Computed values

Formula  Space group  System  Method  Remark  Result
gas-phase reaction Zr(NHtBu)4 → Zr(NHtBu)3 + NHtBu  -  -  PBE0-D3(BJ)  not checked against measurements  bond dissociation enthalpy at 298 K 373.9 kJ mol⁻¹; molar reaction entropy Δ_rS_m at 298 K and 1 bar 198 J/(mol K)
rhombohedral BaTiO3  -  Ga_{Ti}, under the most favourable growth conditions for the dopant, Δμ_Ga = -3.99 eV and Δμ_Ti = -8.9 eV relative to the elemental phases  r2SCAN with HSE06 band edges + a polaron self-interaction correction  not checked against measurements  E_f(q = 0, E_F = E_VBM) 1.63 eV
2L ZrSe2 with antiparallel AbC-AcB stacking order  -  layers pressed together at 1 GPa, registry given from bottom to top, anions as capital letters  rev-vdW-DF2  not checked against measurements; sensitive to the choice of valence shells  vertical distance between the nearest atomic planes of adjacent layers 2.938 Å
a-Al2O3 with OH coverage of 7.2 nm⁻²  -  Cl atom (bonded to Zr; one of 3 alike) of intact adsorbed ZrCl4, coverage = 0.90/nm2  PBEsol ΔSCF on r2SCAN+rVV10 geometries  its lab check passed, but had no case like this; one small patch, and a learned potential made the glass; the surface is metastable, as it has a lower form; a bond of the surface opens  Cl 2p3/2 core-level binding energy (CLBE, from the surface's pre-adsorption vacuum level, aligned to one measured peak) 203.10 eV
TaSi2  P6_222, no. 180  Si-site In at a (0001) planar stacking fault (SF), R = 1/6[2-1-10]  RPBE on r2SCAN geometries  not checked against measurements  E_seg at the site nearest the fault plane, negative for binding -0.080 eV; segregation energy at the lowest-energy site near the fault (negative = bound) -0.161 eV
W(110) with a terrace O density of 0.9 per nm²  -  etch step *W + *O → WO(g) (the W is an adatom, and takes O from the terrace), cell area 1.13 nm²  transition-state theory on RPBE//r2SCAN+rVV10  not checked against measurements; a higher saddle may lie on the way; the products lie above the transition state  log10[k(25 °C)/s⁻¹] for crossing the barrier -9.9; log10[k(250 °C)/s⁻¹] for crossing the barrier -0.2; log10[k(600 °C)/s⁻¹] for crossing the barrier 4.9
gas-phase ion-pair formation e⁻ + GeH2Et2 → GeHEt2⁺ + H⁻ + e⁻  -  -  B2GP-PLYP-D3(BJ)//ωB97X-D3(BJ)  not checked against measurements  reaction threshold energy from thermochemistry at 0 K 9.54 eV
single gas-phase pair of neutral Sn and Xe atoms  -  lowest state identified, atoms colliding head-on, vs. initial relative kinetic energy  scalar-relativistic Hartree-Fock  not checked against measurements  classical turning point at 1000 eV 0.747 Å; classical turning point at 3000 eV 0.535 Å
step in which adsorbed CH2CHCH and adsorbed O react to give adsorbed CH2CHC and adsorbed OH on Ir(111)  -  -  harmonic transition-state theory on RPBE//rev-vdW-DF2  -  log10(k_f/s⁻¹) at 200 °C, per site at unit coverages 0.3; log10(k_f/s⁻¹) at 300 °C, per site at unit coverages 2.6; log10(k_f/s⁻¹) at 400 °C, per site at unit coverages 4.2; log₁₀(k_−1/s⁻¹), reverse step, per site with θ = 1 for each reacting adsorbate, T = 300 °C 2.8
1T-HfS2  P-3m1, no. 164  La_{Hf}  r2SCAN+rVV10  -  nearest-neighbour distance d_NN of La (neighbour: S), charge +3 2.69 Å; La displacement from the ideal lattice site, charge state +3 2.45 Å; nearest-neighbour distance d_NN of La (neighbour: S), charge -1 2.70 Å; La displacement from the ideal lattice site, charge state -1 0.62 Å
gaseous Zr(NEt2)2  -  name: bis(diethylamido)zirconium  B2GP-PLYP-D3(BJ)//ωB97X-D3(BJ)  not checked against measurements; spin-contaminated  E(neutral) − E(anion) at the anion's equilibrium geometry 0.32 eV
Pd at the Σ13 (510)[001] STGB in bcc Mo  -  area per solute atom of 0.76 nm²  RPBE  only its sign in r2SCAN was checked against measurements  Δ(2γ_int) per solute atom in the Rice-Wang model, solute at its most stable site on either fracture surface (negative = embrittling) -1.18 eV